DFT results

## Ca$_4$MgSe$_5$ (R$\bar{3}$m)
SevenNet-l3i5 (machine-learned potential) results
B$_0$: 51 GPa